First-principles data

Formula; Symmetry; Case; Method; Remark; Result
BaY3Ru; Pmma; -; r²SCAN; -; volume 33.7 Å³/atom
CrPd₁₂Sn₃; P4/mmm; neutral Sn vacancy (site 2 of 2), 32-site supercell; r²SCAN; -; "mean outward shift of the defect site's first shell of neighbours -0.028 Å; largest shift of a host atom 0.093 Å"
SnZnO2; Pm; (010) surface, 5.1 Å film; r²SCAN; -; surface energy 0.77 J/m2
KFeMo₂O₈; P-3m1; neutral O vacancy (1-fold site), 36-site supercell; GGA-PBEsol; -; "net spin moment of the cell 13 μB; largest spin moment on one atom 3.725 μB"
Rb₂CdSnTe₄; I-42m; (100) surface plane, d_slab = 8.8 Å; HISS; -; calculated smallest direct gap 2.422 eV
Mg₂PbSnSe₄; Pmm2; neutral Se vacancy (site 3 of 4), 32-site supercell; HSE; -; "calculated widest gap near the Fermi level 0.457 eV; calculated gap between filled and empty levels 0.457 eV"
LaAu2In; P63/mmc; (11-20) surface, 12.0 Å film; AM05; doubtful: it includes the strain energy of another functional's geometry; surface energy 1.07 J/m2
BaSrPdAg; F-43m; Cd at the Ag position, on 1 of 8 sublattice sites; PET-OMat-S (machine-learned potential); -; substitution energy 0.12 eV
Cs₂In₂As₂S; -; (110) film, slab thickness of about 12 Å, surface indexed in the ordered cell; SCAN+rVV10; -; calculated smallest direct gap 1.424 eV
Ti₂CuAl₄; R3m; (11-20) surface plane, d_slab = 4.2 Å; HSE12; doubtful: it includes the strain energy of another functional's geometry; surface energy 1.42 J/m2
NiIn2GeO6; R3; neutral Ni-on-Ge antisite, 40-atom cell, from the pure elements; GGA-PBEsol; -; formation energy 2.72 eV
Ta₂RuNiSn₂; I-42d; (110) surface plane, d_slab = 4.3 Å; r²SCAN; doubtful: the gap is so narrow that the bands may be crossed or inverted; calculated smallest direct gap 0.137 eV
4Hc-TaSe₂; -; -; HSEsol; -; density of states within about 0.4 eV of the Fermi level 0.549 states/eV per atom
PtCu₄; I4/m; (001) surface plane, d_slab = 5.5 Å; HSE; doubtful: it includes the strain energy of another functional's geometry; surface energy 1.52 J/m2
In₂Ga₂Al₃Sb₇; P1; neutral In vacancy (site 1 of 2), 28-site supercell; HSE; -; "calculated widest gap near the Fermi level 0.782 eV; calculated gap between filled and empty levels 0.000 eV"
Ir₅In₃; Cmmm; -; OFR2; -; density of states within about 0.4 eV of the Fermi level 0.899 states/eV per atom
MgYPt₂Si₂; P-3m1; (11-20) surface plane, d_slab = 8.4 Å; HSE; -; calculated band gap 0.00 eV
In₂GaPSb₂; I-4m2; (100) surface plane, d_slab = 8.7 Å; DFT-LDA; -; calculated smallest direct gap 0.567 eV
WTi₂C₂Si; P3m1; Zr at the Ti position (site 3 of 4), on 1 of 16 sublattice sites; HSE; doubtful: the cells may differ in a second way, such as a distortion that only some of them made, so their differences needn't come from the stated change; density of states within about 0.4 eV of the Fermi level 0.287 states/eV per atom
Pt₂Sn₃; R-3c; Bi at the Sn position, on 1 of 18 sublattice sites; optB86b-vdW; -; density of states within about 0.4 eV of the Fermi level 0.424 states/eV per atom
thortveitite-type Sc₂Ge₂O₇; -; (110) surface plane, d_slab = 15.4 Å; r2SCAN+D3(BJ)-ATM; -; calculated band gap 4.72 eV
TaW3Se5Te3; P3m1; neutral Se vacancy (site 2 of 5), 48-atom cell, from the pure elements; rVV10; -; formation energy 3.44 eV
B20 NiSi; P2₁3; (001) surface plane, d_slab = 4.5 Å; MACE-MPA-0 (machine-learned potential); -; surface energy 1.18 J/m2
BaNiGa₃; I4mm; (100) surface plane, d_slab = 6.6 Å; HSE; -; density of states within about 0.2 eV of the Fermi level 0.566 states/eV per atom